{"formula": "SiI3OH* → SiI2OH* + I* on the Si-terminated tetragonal WSi2(112) surface", "xc": "RPBE//rev-vdW-DF2", "remark": "the reactant is unbound in this method, so this means little", "activation energy from the adsorbed reactant [eV]": 0.17}
{"formula": "the reaction CH3CH* → CH2CH* + H* on Si-terminated CoSi2(111)", "xc": "r2SCAN+rVV10//rev-vdW-DF2", "remark": "the same calculation in rev-vdW-DF2 missed its lab check", "activation energy from the adsorbed reactant [eV]": 1.01}
{"formula": "the reaction Al(CH3)F2* → AlF2* + CH3* on Al/Ir-terminated IrAl(110)", "xc": "optB88-vdW//rev-vdW-DF2", "remark": "the same calculation in rev-vdW-DF2 missed its lab check; an earlier saddle may be higher; only an estimate, as no saddle converged", "activation energy from the adsorbed reactant [eV]": 0.33, "apparent activation barrier, referenced to the gas-phase reactant [eV]": -1.81}
{"formula": "the reaction NH* → H* + N* on Si-terminated tetragonal MoSi2(112)", "xc": "rev-vdW-DF2", "remark": "this method missed its lab check", "activation energy from the adsorbed reactant [eV]": 1.28}